Calculated properties

We ran r2SCAN+rVV10 with HSE06 band edges on the In(001)/1L-SnSe2 contact (remark: this method failed a lab check: a barrier's change between two contacts, against spectra) and found that its n-SBH is 0.078 eV and its p-SBH is 1.357 eV.
We ran r2SCAN with HSE06 band edges on the TaC/In2AsP(110) interface (remark: this method failed a lab check: a barrier's change between two contacts on one III–V crystal; this method failed a lab check: a barrier's change between two nitrides or other such compounds on Si or Ge) and found that its n-SBH is -0.22 eV and its p-SBH is 0.98 eV.